Simulation summary

non-crystalline InGaZnO4 bearing 6.9 surface OH groups per nm², reaction O-H* + InCl3 → O-InCl2* + HCl (first ligand exchange), 1.16 nm² surface cell / transition-state theory on rev-vdW-DF2//r2SCAN+rVV10 (remark: r2SCAN+rVV10 missed its lab check on barriers; a lower path may exist; one patch of a glass that a learned potential made; the products lie above the transition state) / log10 of the first-order rate constant in s⁻¹ for barrier crossing from the adsorbed state at 100 °C -1.2 / log10 of the first-order rate constant in s⁻¹ for barrier crossing from the adsorbed state at 200 °C 1.9 / log10 of the first-order rate constant in s⁻¹ for barrier crossing from the adsorbed state at 300 °C 4.0 / log10 of the first-order rate constant in s⁻¹ for barrier crossing from the adsorbed state at 400 °C 5.4
OH adsorbed on amorphous HfO2 with 6.7 F per nm², 0.84 intact molecules per nm² / r2SCAN+rVV10 (remark: not checked against measurements; one small patch, and a learned potential made the glass; the surface is metastable, as it has a lower form; a bond of the surface opens) / adsorption energy E_ads (negative = exothermic) -1.82 eV
RuCpEt(CO)2 adsorbed on α-cristobalite SiO2(101) with 2.4 OSiMe3 and 2.4 OH per nm², 0.61 intact molecules per nm² / HSE06-D3//r2SCAN+rVV10 (remark: not checked against measurements; one of several forms of this termination) / adsorption energy E_ads (negative = exothermic) -0.57 eV
diamond cubic Si in Fd-3m, N on Si's site, charge 0, spin 1/2, about C3v symmetry, nucleus: Si with 4 Si at 2.32 to 2.35 Å, 2.32 Å from the atom with the most spin, mean of 3 alike / HSE06 hybrid DFT / net spin within the atom's Voronoi cell 0.027 electrons / s contribution to the site's PAW-sphere spin magnetisation -0.001 electrons / p-projected spin magnetization within the atom's PAW sphere -0.001 electrons / integrated d spin density inside the atomic PAW sphere 0.005 electrons
β-Ga2O3 in C2/m, C on O's site, charge -1, at a 3-fold site of O, Cs symmetry, local vibrational mode: the highest of 2 / PBEsol at r2SCAN's lattice (remark: its lab check passed, but had no case like this) / harmonic vibrational frequency 880 cm⁻¹
Cu (111), bare, bis(cyclopentadienyl)dimethylhafnium adsorbed, 0.88 nm² supercell, gas pressure 10 Pa / transition-state theory on optB88-vdW//r2SCAN+rVV10 (remark: not checked against measurements) / log₁₀ of the equilibrium fractional surface coverage of the undissociated molecule at 250 °C, reactions excluded -5.6
an isolated pair of neutral Li and Ru atoms, lowest electronic state found, spin-unrestricted / scalar-relativistic Hartree-Fock (remark: unlike r2SCAN's) / difference between the numbers of majority- and minority-spin electrons at 1.3 Å 3 / difference between the numbers of majority- and minority-spin electrons at 1.4 Å 3
N2O adsorbed on bare Ta(110), coverage 0.81 per nm², intact / r2SCAN+rVV10 (remark: this method missed its lab check; at best metastable, as a reacted form is lower in r2SCAN+rVV10) / adsorption energy E_ads (negative = exothermic) -4.00 eV
CH3C adlayer on the Mo(111) surface, 1.2 nm² surface supercell / r2SCAN+rVV10//rev-vdW-DF2 / average formation energy per adsorbed species at 0.8 per square nanometre, relative to CH4 and H2 in the gas phase 1.23 eV / average formation energy per adsorbed species at 1.7 per square nanometre, relative to CH4 and H2 in the gas phase 1.07 eV / average formation energy per adsorbed species at 3.3 per square nanometre, relative to CH4 and H2 in the gas phase 1.05 eV / average formation energy per adsorbed species at 4.2 per square nanometre, relative to CH4 and H2 in the gas phase 1.05 eV / average formation energy per adsorbed species at 5.8 per square nanometre, relative to CH4 and H2 in the gas phase 1.06 eV / average formation energy per adsorbed species at 6.7 per square nanometre, relative to CH4 and H2 in the gas phase 1.26 eV
bare Ru(0001), reaction MoO2Cl2 → MoO2Cl* + Cl* at a full inhibitor layer of aniline (bound by aniline → C6H6N* + ½ H2; 1.9 per nm²), 1.57 nm² cell, gas at 10 Pa / transition-state theory on rev-vdW-DF2//r2SCAN+rVV10 (remark: not checked against measurements; an upper limit; with estimated vibrations) / log10 of the reaction probability per surface collision at 400 °C 0.0
added Al atom in a-Sc2O3, averaged over the lowest-energy site in each cell / HSE06 on r2SCAN geometries (remark: not checked against measurements; a learned potential made the glass; charge or spin leaves the guest in some cells; an electronic state is unsure; a charge between them is left out, as it didn't stay on the guest) / (3+/1+) charge transition level above the VBM 4.57 eV